Relaxed structures from a DFT study of these cases:
- atomic H on the TiN(100) surface; 1.4 H atoms/nm²
- subsurface interstitial H under the TiN(100) surface; 1.4 H atoms/nm²
- inward diffusion of H at the TiN(100) surface; 1.4 H atoms/nm²
- outward diffusion of H at the TiN(100) surface; 1.4 H atoms/nm²
- the transition state for diffusion of H into the TiN(100) surface; 1.4 H atoms/nm²

They can include metastable forms, forms that only their symmetry keeps from distorting, and reference structures, such as a clean host or a free molecule. Many lattices were held, and may come from another functional. Learned potentials proposed many of the starting structures, and made any amorphous part.

A slab (1 H, 48 N and 48 Ti atoms), relaxed in rev-vdW-DF2 with the first 32 atoms held:
97
Lattice="8.4645 0 0 0 8.4645 0 0 0 24.1" pbc="T T F"
N 0 0 5.5
Ti 2.116 0 5.5
N 4.232 0 5.5
Ti 6.348 0 5.5
Ti 0 2.116 5.5
N 2.116 2.116 5.5
Ti 4.232 2.116 5.5
N 6.348 2.116 5.5
N 0 4.232 5.5
Ti 2.116 4.232 5.5
N 4.232 4.232 5.5
Ti 6.348 4.232 5.5
Ti 0 6.348 5.5
N 2.116 6.348 5.5
Ti 4.232 6.348 5.5
N 6.348 6.348 5.5
Ti 0 0 7.616
N 2.116 0 7.616
Ti 4.232 0 7.616
N 6.348 0 7.616
N 0 2.116 7.616
Ti 2.116 2.116 7.616
N 4.232 2.116 7.616
Ti 6.348 2.116 7.616
Ti 0 4.232 7.616
N 2.116 4.232 7.616
Ti 4.232 4.232 7.616
N 6.348 4.232 7.616
N 0 6.348 7.616
Ti 2.116 6.348 7.616
N 4.232 6.348 7.616
Ti 6.348 6.348 7.616
N 0 0 9.738
Ti 2.116 0 9.721
N 4.232 0 9.736
Ti 6.348 0 9.721
Ti 0 2.116 9.721
N 2.116 2.116 9.738
Ti 4.232 2.114 9.723
N 6.348 2.116 9.738
N 0 4.232 9.736
Ti 2.114 4.232 9.723
N 4.232 4.232 9.722
Ti 6.35 4.232 9.723
Ti 0 6.348 9.721
N 2.116 6.348 9.738
N 6.348 6.348 9.738
Ti 4.232 6.35 9.723
N 2.117 0 11.813
N 6.347 0 11.813
N 0 2.117 11.813
N 4.232 2.115 11.814
N 2.115 4.232 11.814
Ti 4.232 4.232 11.837
N 6.348 4.232 11.814
N 0 6.347 11.813
N 4.232 6.349 11.814
Ti 0 0 11.871
Ti 4.232 0 11.862
Ti 2.113 2.113 11.864
Ti 6.351 2.113 11.864
Ti 0 4.232 11.862
Ti 2.113 6.351 11.864
Ti 6.351 6.351 11.864
Ti 2.113 0 13.913
Ti 6.351 0 13.913
Ti 0 2.113 13.913
Ti 4.232 2.165 13.916
Ti 2.165 4.232 13.916
Ti 6.299 4.232 13.916
Ti 4.232 6.299 13.916
Ti 0 6.351 13.913
N 0 0 13.97
N 4.232 0 13.966
N 2.117 2.116 13.971
N 6.347 2.116 13.971
N 0 4.232 13.966
N 4.232 4.232 13.96
N 2.117 6.347 13.971
N 6.347 6.347 13.971
Ti -0.001 -0.001 15.943
Ti 4.232 0 15.93
Ti 2.116 2.116 15.946
Ti 6.348 2.116 15.946
Ti 0 4.232 15.93
Ti 2.116 6.348 15.946
Ti 6.348 6.347 15.946
N 2.119 -0.001 16.106
N 6.345 -0.001 16.106
N 0 2.119 16.106
N 4.232 2.102 16.082
N 2.102 4.232 16.082
N 6.362 4.232 16.082
N 0 6.345 16.106
N 4.232 6.362 16.082
Ti 4.231 4.231 16.158
H 4.234 4.232 17.931

A slab (1 H, 48 N and 48 Ti atoms), relaxed in rev-vdW-DF2 with the first 32 atoms held:
97
Lattice="8.4645 0 0 0 8.4645 0 0 0 24.1" pbc="T T F"
N 0 0 5.5
Ti 2.116 0 5.5
N 4.232 0 5.5
Ti 6.348 0 5.5
Ti 0 2.116 5.5
N 2.116 2.116 5.5
Ti 4.232 2.116 5.5
N 6.348 2.116 5.5
N 0 4.232 5.5
Ti 2.116 4.232 5.5
N 4.232 4.232 5.5
Ti 6.348 4.232 5.5
Ti 0 6.348 5.5
N 2.116 6.348 5.5
Ti 4.232 6.348 5.5
N 6.348 6.348 5.5
Ti 0 0 7.616
N 2.116 0 7.616
Ti 4.232 0 7.616
N 6.348 0 7.616
N 0 2.116 7.616
Ti 2.116 2.116 7.616
N 4.232 2.116 7.616
Ti 6.348 2.116 7.616
Ti 0 4.232 7.616
N 2.116 4.232 7.616
Ti 4.232 4.232 7.616
N 6.348 4.232 7.616
N 0 6.348 7.616
Ti 2.116 6.348 7.616
N 4.232 6.348 7.616
Ti 6.348 6.348 7.616
N 0 -0.001 9.737
Ti 2.116 0 9.719
N 4.232 -0.001 9.736
Ti 6.349 0 9.719
Ti 0 2.116 9.737
N 2.116 2.116 9.736
Ti 4.232 2.116 9.714
N 6.348 2.116 9.736
N 0 4.233 9.736
Ti 2.116 4.232 9.719
N 4.232 4.233 9.736
Ti 6.349 4.232 9.719
Ti 0 6.348 9.714
N 2.116 6.348 9.736
Ti 4.232 6.348 9.72
N 6.348 6.348 9.736
N 0 2.116 11.826
N 4.232 2.116 11.81
N 2.117 4.233 11.813
N 6.347 4.233 11.813
N 0 6.348 11.81
N 4.232 6.348 11.806
N 2.117 8.463 11.813
N 6.347 8.463 11.813
Ti 2.12 2.116 11.869
Ti 6.344 2.116 11.869
Ti 0 4.236 11.869
Ti 4.232 4.24 11.86
Ti 2.124 6.348 11.86
Ti 6.34 6.348 11.86
Ti 0 8.461 11.869
Ti 4.232 8.456 11.86
Ti 2.099 0.016 13.913
Ti 6.365 0.016 13.913
Ti 0 2.116 13.857
Ti 4.232 2.116 13.907
Ti 2.099 4.215 13.913
Ti 6.365 4.215 13.913
Ti 0 6.348 13.907
Ti 4.232 6.348 13.893
N 0 0 13.972
N 2.115 2.116 13.972
N 6.349 2.116 13.972
N 0 4.231 13.972
N 4.232 4.237 13.958
N 2.121 6.348 13.958
N 6.343 6.348 13.958
N 4.232 8.459 13.958
Ti 2.199 2.116 15.942
Ti 6.265 2.116 15.942
Ti 0 4.315 15.942
Ti 4.232 4.259 15.929
Ti 2.143 6.348 15.929
Ti 6.321 6.348 15.929
Ti 0 8.381 15.943
Ti 4.232 8.437 15.929
N 2.114 0.001 16.115
N 6.35 0.001 16.115
N 4.232 2.116 16.119
N 2.114 4.23 16.115
N 6.35 4.23 16.115
N 0 6.348 16.119
N 4.232 6.348 16.112
N 0 2.116 16.418
H 0 2.116 17.457

A slab (1 H, 48 N and 48 Ti atoms), relaxed in rev-vdW-DF2 with the first 32 atoms held:
97
Lattice="8.4645 0 0 0 8.4645 0 0 0 24.1" pbc="T T F"
N 0 0 5.5
Ti 2.116 0 5.5
N 4.232 0 5.5
Ti 6.348 0 5.5
Ti 0 2.116 5.5
N 2.116 2.116 5.5
Ti 4.232 2.116 5.5
N 6.348 2.116 5.5
N 0 4.232 5.5
Ti 2.116 4.232 5.5
N 4.232 4.232 5.5
Ti 6.348 4.232 5.5
Ti 0 6.348 5.5
N 2.116 6.348 5.5
Ti 4.232 6.348 5.5
N 6.348 6.348 5.5
Ti 0 0 7.616
N 2.116 0 7.616
Ti 4.232 0 7.616
N 6.348 0 7.616
N 0 2.116 7.616
Ti 2.116 2.116 7.616
N 4.232 2.116 7.616
Ti 6.348 2.116 7.616
Ti 0 4.232 7.616
N 2.116 4.232 7.616
Ti 4.232 4.232 7.616
N 6.348 4.232 7.616
N 0 6.348 7.616
Ti 2.116 6.348 7.616
N 4.232 6.348 7.616
Ti 6.348 6.348 7.616
Ti 2.115 0.001 9.718
N 4.233 0.001 9.734
Ti 6.352 0.001 9.724
Ti 0.001 2.115 9.725
N 2.118 2.114 9.736
Ti 4.234 2.12 9.724
N 6.35 2.117 9.734
Ti 2.115 4.229 9.724
N 4.231 4.234 9.736
Ti 6.347 4.233 9.725
N 8.463 4.231 9.734
N 2.116 6.348 9.734
Ti 4.233 6.348 9.718
N 6.346 6.35 9.736
Ti 8.461 6.347 9.724
N 0.002 8.463 9.736
N 6.353 0.003 11.811
N 0.003 2.113 11.811
N 4.235 2.121 11.811
N 2.113 4.227 11.811
N 6.345 4.235 11.811
N 8.459 6.345 11.811
N 4.226 6.355 11.83
N 2.122 8.458 11.83
Ti 4.244 0.012 11.856
Ti 2.119 2.116 11.862
Ti 6.352 2.12 11.857
Ti 4.229 4.232 11.862
Ti 8.461 4.229 11.857
Ti 2.104 6.337 11.856
Ti 6.348 6.352 11.862
Ti 0 8.461 11.862
Ti 6.364 0.003 13.908
N 4.298 0.066 13.917
Ti 0.002 2.114 13.906
Ti 4.235 2.132 13.908
Ti 2.112 4.216 13.908
Ti 6.346 4.235 13.906
N 2.05 6.283 13.917
Ti 8.449 6.345 13.908
Ti 4.212 6.369 13.943
Ti 2.136 8.444 13.942
N 2.122 2.099 13.978
N 6.354 2.122 13.965
N 4.226 4.25 13.978
N 8.458 4.226 13.965
N 6.331 6.354 13.978
N 0.017 8.459 13.978
H 3.174 7.406 15.053
Ti 4.236 0.004 15.95
Ti 6.352 2.12 15.935
Ti 8.461 4.228 15.935
Ti 2.112 6.344 15.95
Ti 0.015 0.005 15.96
Ti 2.111 2.101 15.96
Ti 4.237 4.248 15.96
Ti 6.333 6.344 15.96
N 6.346 0.005 16.107
N 4.237 2.114 16.107
N 8.455 2.126 16.097
N 2.111 4.235 16.107
N 6.358 4.222 16.097
N 0.002 6.344 16.107
N 2.045 0.071 16.268
N 4.303 6.277 16.269

A slab (1 H, 48 N and 48 Ti atoms), relaxed in rev-vdW-DF2 with the first 32 atoms held:
97
Lattice="8.4645 0 0 0 8.4645 0 0 0 24.1" pbc="T T F"
N 0 0 5.5
Ti 2.116 0 5.5
N 4.232 0 5.5
Ti 6.348 0 5.5
Ti 0 2.116 5.5
N 2.116 2.116 5.5
Ti 4.232 2.116 5.5
N 6.348 2.116 5.5
N 0 4.232 5.5
Ti 2.116 4.232 5.5
N 4.232 4.232 5.5
Ti 6.348 4.232 5.5
Ti 0 6.348 5.5
N 2.116 6.348 5.5
Ti 4.232 6.348 5.5
N 6.348 6.348 5.5
Ti 0 0 7.616
N 2.116 0 7.616
Ti 4.232 0 7.616
N 6.348 0 7.616
N 0 2.116 7.616
Ti 2.116 2.116 7.616
N 4.232 2.116 7.616
Ti 6.348 2.116 7.616
Ti 0 4.232 7.616
N 2.116 4.232 7.616
Ti 4.232 4.232 7.616
N 6.348 4.232 7.616
N 0 6.348 7.616
Ti 2.116 6.348 7.616
N 4.232 6.348 7.616
Ti 6.348 6.348 7.616
N 0 0 9.735
Ti 2.117 0.001 9.716
N 4.233 0 9.737
Ti 6.349 0 9.718
Ti 0.002 2.117 9.72
N 2.117 2.115 9.738
Ti 4.231 2.118 9.722
N 6.349 2.116 9.737
Ti 2.117 4.231 9.733
N 4.234 4.232 9.738
Ti 6.348 4.232 9.716
N 8.463 4.232 9.735
Ti 0.002 6.347 9.719
Ti 4.232 6.347 9.72
N 6.349 6.349 9.735
N 2.117 6.351 9.735
N 2.117 -0.001 11.811
N 6.349 0 11.804
N 0 2.114 11.812
N 4.232 2.117 11.821
N 2.118 4.231 11.809
N 6.349 4.231 11.811
N 0.002 6.347 11.806
N 4.234 6.349 11.812
Ti 4.243 0.002 11.863
Ti 2.117 2.11 11.873
Ti 6.347 2.106 11.863
Ti 4.239 4.232 11.873
Ti 8.458 4.229 11.863
Ti 2.12 6.355 11.863
Ti 6.35 6.358 11.859
Ti 8.455 8.463 11.859
Ti 2.109 4.239 13.843
Ti 6.344 0.005 13.892
Ti 0.018 2.128 13.914
Ti 4.209 2.14 13.934
Ti 6.357 4.226 13.904
Ti 0.021 6.327 13.904
Ti 4.221 6.331 13.914
Ti 2.123 8.457 13.904
N 4.238 0.001 13.962
N 2.109 2.105 13.991
N 6.348 2.111 13.962
N 0.003 4.229 13.97
N 4.243 4.24 13.991
N 2.12 6.346 13.97
N 6.356 6.355 13.955
N 8.458 8.458 13.955
H 2.619 3.73 15.678
Ti 6.358 2.081 15.934
Ti 8.412 4.235 15.947
Ti 2.114 6.402 15.947
Ti 6.373 6.387 15.924
Ti 8.427 8.441 15.924
Ti 4.268 8.455 15.934
Ti 2.068 1.927 15.984
Ti 4.422 4.281 15.984
N 0.002 2.095 16.116
N 4.226 2.123 16.128
N 6.378 4.233 16.135
N 0.006 6.343 16.105
N 4.254 6.347 16.116
N 2.116 8.435 16.135
N 6.35 8.463 16.111
N 2.039 4.309 16.35

A slab (1 H, 48 N and 48 Ti atoms), relaxed in rev-vdW-DF2 with the first 32 atoms held:
97
Lattice="8.4645 0 0 0 8.4645 0 0 0 24.1" pbc="T T F"
N 0 0 5.5
Ti 2.116 0 5.5
N 4.232 0 5.5
Ti 6.348 0 5.5
Ti 0 2.116 5.5
N 2.116 2.116 5.5
Ti 4.232 2.116 5.5
N 6.348 2.116 5.5
N 0 4.232 5.5
Ti 2.116 4.232 5.5
N 4.232 4.232 5.5
Ti 6.348 4.232 5.5
Ti 0 6.348 5.5
N 2.116 6.348 5.5
Ti 4.232 6.348 5.5
N 6.348 6.348 5.5
Ti 0 0 7.616
N 2.116 0 7.616
Ti 4.232 0 7.616
N 6.348 0 7.616
N 0 2.116 7.616
Ti 2.116 2.116 7.616
N 4.232 2.116 7.616
Ti 6.348 2.116 7.616
Ti 0 4.232 7.616
N 2.116 4.232 7.616
Ti 4.232 4.232 7.616
N 6.348 4.232 7.616
N 0 6.348 7.616
Ti 2.116 6.348 7.616
N 4.232 6.348 7.616
Ti 6.348 6.348 7.616
Ti 2.116 0.001 9.723
N 4.231 0.001 9.738
N 2.114 2.118 9.744
Ti 4.231 2.117 9.724
N 6.343 2.115 9.734
Ti 8.459 2.11 9.717
N 0.002 4.23 9.744
Ti 2.122 4.238 9.717
N 4.238 4.233 9.734
Ti 6.35 4.232 9.723
Ti 0 6.347 9.723
N 6.35 6.347 9.738
N 2.117 6.354 9.734
Ti 4.236 6.352 9.719
Ti 6.345 8.461 9.719
N 8.463 8.459 9.734
N 2.114 0.009 11.821
N 4.223 2.118 11.821
N 8.409 2.061 11.761
N 6.357 4.23 11.821
N 2.172 4.288 11.761
N 0.002 6.339 11.821
N 4.236 6.353 11.817
N 6.344 8.46 11.817
Ti 4.232 0 11.867
Ti 2.115 2.117 11.869
Ti 6.337 2.112 11.865
Ti 0.001 4.232 11.869
Ti 4.244 4.236 11.865
Ti 6.349 6.348 11.867
Ti 2.12 6.36 11.865
Ti 8.46 8.453 11.865
H 1.058 3.174 12.918
Ti 6.351 0.003 13.916
Ti 0.016 2.132 13.911
Ti 4.247 2.116 13.921
Ti 2.1 4.216 13.911
Ti 6.334 4.233 13.921
Ti 4.23 6.346 13.916
Ti 0 6.363 13.921
Ti 2.117 8.45 13.921
N -0.001 0.014 13.974
N 6.362 2.115 13.974
N 4.219 4.233 13.974
N 2.117 6.335 13.974
N 6.345 6.352 13.974
N 4.236 8.461 13.974
N 2.18 2.052 14.058
N 8.4 4.296 14.058
Ti 0.001 0 15.95
Ti 6.348 2.118 15.95
Ti 4.233 4.231 15.95
Ti 2.115 6.349 15.95
Ti 2.133 2.099 15.983
Ti 8.448 4.249 15.983
Ti 6.341 6.356 15.951
Ti 4.24 8.457 15.951
N 6.35 0.002 16.119
N 4.239 2.112 16.134
N 8.464 2.115 16.12
N 2.117 4.233 16.121
N 6.342 4.236 16.134
N 4.231 6.347 16.119
N 8.461 6.355 16.133
N 2.12 8.458 16.134

A slab (1 H, 48 N and 48 Ti atoms), relaxed in rev-vdW-DF2 with the first 32 atoms held:
97
Lattice="8.4645 0 0 0 8.4645 0 0 0 24.1" pbc="T T F"
N 0 0 5.5
Ti 2.116 0 5.5
N 4.232 0 5.5
Ti 6.348 0 5.5
Ti 0 2.116 5.5
N 2.116 2.116 5.5
Ti 4.232 2.116 5.5
N 6.348 2.116 5.5
N 0 4.232 5.5
Ti 2.116 4.232 5.5
N 4.232 4.232 5.5
Ti 6.348 4.232 5.5
Ti 0 6.348 5.5
N 2.116 6.348 5.5
Ti 4.232 6.348 5.5
N 6.348 6.348 5.5
Ti 0 0 7.616
N 2.116 0 7.616
Ti 4.232 0 7.616
N 6.348 0 7.616
N 0 2.116 7.616
Ti 2.116 2.116 7.616
N 4.232 2.116 7.616
Ti 6.348 2.116 7.616
Ti 0 4.232 7.616
N 2.116 4.232 7.616
Ti 4.232 4.232 7.616
N 6.348 4.232 7.616
N 0 6.348 7.616
Ti 2.116 6.348 7.616
N 4.232 6.348 7.616
Ti 6.348 6.348 7.616
Ti 2.111 0.005 9.737
N 4.229 0.002 9.738
Ti 6.344 0 9.725
Ti 0.001 2.115 9.672
N 2.123 2.123 9.736
Ti 4.242 2.119 9.706
N 6.353 2.115 9.744
N 0.001 4.227 9.743
Ti 2.116 4.236 9.725
N 4.235 4.238 9.739
Ti 6.35 4.23 9.726
N 6.343 6.345 9.739
Ti 8.462 6.339 9.706
N 2.114 6.352 9.738
Ti 4.228 6.352 9.72
N 8.458 8.458 9.736
N 2.094 0.021 11.814
N 6.334 0 11.821
N 4.255 2.126 11.819
Ti 2.263 2.169 11.833
N 8.429 2.151 11.799
N 2.115 4.246 11.821
N 6.348 4.232 11.828
N 8.453 6.325 11.819
N 4.222 6.358 11.819
Ti 8.411 8.317 11.833
Ti 4.227 0.002 11.869
Ti 6.289 2.12 11.88
Ti 4.235 4.25 11.871
Ti 8.46 4.291 11.88
Ti 6.33 6.345 11.872
Ti 2.114 6.353 11.869
H 0.578 1.537 12.426
Ti 2.082 0.034 13.907
Ti 6.343 0.026 13.924
Ti 4.221 2.131 13.939
Ti 2.089 4.236 13.924
Ti 6.346 4.234 13.931
Ti 4.212 6.367 13.923
Ti 8.449 6.358 13.939
N 4.213 0.015 13.977
N 8.438 0.012 13.976
N 2.104 2.142 13.976
N 6.32 2.132 13.993
N 4.218 4.251 13.982
N 8.448 4.26 13.993
N 2.1 6.367 13.977
N 6.329 6.361 13.982
Ti 8.413 2.166 14.071
Ti 4.207 0.008 15.95
Ti 2.107 6.372 15.95
Ti 8.446 0.016 15.965
Ti 2.099 2.133 15.965
Ti 6.319 2.132 15.98
Ti 4.21 4.263 15.955
Ti 8.448 4.261 15.98
Ti 6.317 6.37 15.955
N 2.096 0.019 16.118
N 6.324 0.015 16.129
N 4.209 2.135 16.127
N 2.1 4.255 16.129
N 6.323 4.257 16.134
N 4.211 6.368 16.123
N 8.445 6.371 16.127
N 8.441 2.139 16.184

A slab (1 H, 48 N and 48 Ti atoms), relaxed in rev-vdW-DF2 with the first 32 atoms held:
97
Lattice="8.4645 0 0 0 8.4645 0 0 0 24.1" pbc="T T F"
N 0 0 5.5
Ti 2.116 0 5.5
N 4.232 0 5.5
Ti 6.348 0 5.5
Ti 0 2.116 5.5
N 2.116 2.116 5.5
Ti 4.232 2.116 5.5
N 6.348 2.116 5.5
N 0 4.232 5.5
Ti 2.116 4.232 5.5
N 4.232 4.232 5.5
Ti 6.348 4.232 5.5
Ti 0 6.348 5.5
N 2.116 6.348 5.5
Ti 4.232 6.348 5.5
N 6.348 6.348 5.5
Ti 0 0 7.616
N 2.116 0 7.616
Ti 4.232 0 7.616
N 6.348 0 7.616
N 0 2.116 7.616
Ti 2.116 2.116 7.616
N 4.232 2.116 7.616
Ti 6.348 2.116 7.616
Ti 0 4.232 7.616
N 2.116 4.232 7.616
Ti 4.232 4.232 7.616
N 6.348 4.232 7.616
N 0 6.348 7.616
Ti 2.116 6.348 7.616
N 4.232 6.348 7.616
Ti 6.348 6.348 7.616
N -0.001 -0.001 9.736
Ti 2.115 0.005 9.723
N 4.23 -0.001 9.739
Ti 6.345 0.012 9.713
Ti 0.005 2.115 9.723
N 2.115 2.115 9.74
Ti 4.224 2.118 9.726
N 6.347 2.116 9.739
N -0.001 4.23 9.739
Ti 2.118 4.224 9.726
N 4.233 4.233 9.745
Ti 6.345 4.222 9.719
Ti 0.012 6.345 9.713
N 2.116 6.347 9.739
Ti 4.222 6.345 9.719
N 6.35 6.35 9.699
Ti 6.379 6.379 11.696
N 6.344 0 11.817
N 4.228 2.115 11.825
N 8.463 2.11 11.82
N 2.115 4.228 11.825
N 6.354 4.227 11.829
N 0 6.344 11.817
N 4.227 6.354 11.829
N 2.11 8.463 11.82
Ti 2.114 2.114 11.87
Ti 6.343 2.106 11.86
Ti 4.242 4.241 11.878
Ti 8.449 4.232 11.868
Ti 2.106 6.343 11.86
Ti 4.232 8.449 11.868
Ti 8.453 8.453 11.864
H 5.735 5.734 13.355
Ti 6.331 0.036 13.93
Ti 4.23 2.104 13.927
Ti 8.446 2.098 13.923
Ti 2.104 4.229 13.927
Ti 0.036 6.331 13.93
Ti 2.098 8.446 13.923
N 2.105 2.105 13.98
N 6.338 2.07 13.973
Ti 6.373 4.077 13.969
N 4.231 4.231 13.993
N 8.459 4.215 13.982
N 2.07 6.338 13.973
Ti 4.077 6.373 13.969
N 6.357 6.356 14.001
N 8.446 8.445 13.975
N 4.215 8.459 13.982
Ti 2.102 2.102 15.954
Ti 6.333 2.088 15.974
Ti 4.222 4.222 15.962
Ti 8.447 4.214 15.965
Ti 2.089 6.332 15.974
Ti 6.322 6.322 15.993
Ti 4.214 8.447 15.965
Ti 8.442 8.442 15.955
N 4.212 2.099 16.131
N 8.455 2.092 16.127
N 2.099 4.212 16.13
N 6.337 4.21 16.146
N 4.21 6.337 16.146
N 8.435 6.328 16.131
N 6.328 8.435 16.131
N 2.092 8.455 16.127

A slab (1 H, 48 N and 48 Ti atoms), relaxed in rev-vdW-DF2 with the first 32 atoms held:
97
Lattice="8.4645 0 0 0 8.4645 0 0 0 24.1" pbc="T T F"
N 0 0 5.5
Ti 2.116 0 5.5
N 4.232 0 5.5
Ti 6.348 0 5.5
Ti 0 2.116 5.5
N 2.116 2.116 5.5
Ti 4.232 2.116 5.5
N 6.348 2.116 5.5
N 0 4.232 5.5
Ti 2.116 4.232 5.5
N 4.232 4.232 5.5
Ti 6.348 4.232 5.5
Ti 0 6.348 5.5
N 2.116 6.348 5.5
Ti 4.232 6.348 5.5
N 6.348 6.348 5.5
Ti 0 0 7.616
N 2.116 0 7.616
Ti 4.232 0 7.616
N 6.348 0 7.616
N 0 2.116 7.616
Ti 2.116 2.116 7.616
N 4.232 2.116 7.616
Ti 6.348 2.116 7.616
Ti 0 4.232 7.616
N 2.116 4.232 7.616
Ti 4.232 4.232 7.616
N 6.348 4.232 7.616
N 0 6.348 7.616
Ti 2.116 6.348 7.616
N 4.232 6.348 7.616
Ti 6.348 6.348 7.616
Ti 2.119 0.002 9.72
N 4.231 0.001 9.735
N 2.114 2.118 9.734
Ti 4.23 2.113 9.72
N 6.347 2.117 9.735
Ti 8.463 2.117 9.721
N 0.001 4.232 9.736
Ti 2.115 4.234 9.721
N 4.235 4.234 9.733
Ti 6.353 4.233 9.719
Ti -0.001 6.344 9.718
N 2.116 6.35 9.735
N 6.349 6.348 9.738
Ti 4.233 6.354 9.72
Ti 6.343 8.463 9.72
N 8.463 8.462 9.733
N 2.113 0.003 11.812
N 4.229 2.119 11.812
N 8.457 2.107 11.81
Ti 0.001 4.231 11.83
N 2.125 4.24 11.81
N 6.351 4.232 11.823
N 0 6.346 11.823
N 4.235 6.355 11.814
N 6.342 8.462 11.814
Ti 4.228 0.005 11.86
Ti 2.107 2.125 11.864
Ti 6.348 2.121 11.861
Ti 4.241 4.236 11.851
Ti 2.112 6.349 11.861
Ti 6.354 6.343 11.867
Ti 8.461 8.456 11.851
Ti 2.1 0.01 13.911
Ti 6.341 0.004 13.915
Ti 8.415 1.991 13.889
Ti 4.222 2.133 13.911
Ti 6.307 4.235 13.934
Ti 2.241 4.282 13.889
Ti 4.228 6.356 13.915
Ti 8.462 6.391 13.934
N 4.22 0.013 13.966
N 2.095 2.138 13.957
N 6.332 2.119 13.969
N 4.259 4.246 13.96
N 8.443 4.254 13.97
N 2.113 6.365 13.969
N 6.344 6.353 13.974
N 8.451 8.438 13.96
H 0.642 3.591 14.569
Ti 4.205 0.028 15.941
Ti 2.074 2.159 15.933
Ti 8.455 0.003 15.956
Ti 6.349 2.121 15.952
Ti 4.23 4.242 15.956
Ti 2.112 6.348 15.952
Ti 6.32 6.378 15.955
N 2.103 0.026 16.108
N 6.32 0.018 16.113
N 4.207 2.129 16.108
N 8.433 2.122 16.136
N 2.111 4.265 16.136
Ti 8.376 4.321 16.063
N 4.215 6.377 16.113
N 6.322 4.253 16.161
N 8.444 6.376 16.161
